First-principles data

crystal & symmetry & system & experimental value & method & result \\
\hline
Sc$_{2}$O$_{3}$ & C2/m & +3.6% shear strain between [001] and [010] & - & r²SCAN & mean nearest-neighbour distance 2.034 angstrom; shortest Sc–X distance (X in the first shell) 1.999 angstrom; longest Sc bond length in the first coordination shell 2.382 angstrom \\
Pd$_{2}$Si & P6$_{3}$/mmc & - & Pd2Si (P-62m): formation enthalpy = -240 kJ/mol (298 K) & PET-OMAD-S (machine-learned potential) & formation energy from the elements -0.61 eV/atom \\
Mg$_{2}$Pb$_{2}$SnSe$_{5}$ & I4/mmm & at 4 GPa & - & r²SCAN & relative volume change -6.701 % \\
Pu2SOF2 & P-4m2 & - & - & GGA-PBEsol & largest on-site spin moment 4.467 μ_B \\
alpha-Ga$_{2}$O$_{3}$ & R$\bar{3}$c & -2.4% biaxial strain in the (10-10) plane & - & GFN1-xTB (tight binding) & total energy per atom referenced to zero strain 7.622 meV atom⁻¹; avg. in-plane stress (+ = tension) -5.018 GPa \\
La$_{2}$NBi & P4/nmm & - & - & GGA-PBEsol & V/N 26.8 A^3/atom \\
LaSb & P4/mmm & - & LaSb (NaCl type, Fm-3m): band gap = 0 eV (a metal, no gap) & OFR2 & calculated bandgap 0.00 eV \\
Sc$_{2}$Ga$_{4}$AlInO$_{12}$ & C2 & +2% uniaxial strain along [100] & - & optB86b-vdW & conduction-band effective mass 0.34 m0 \\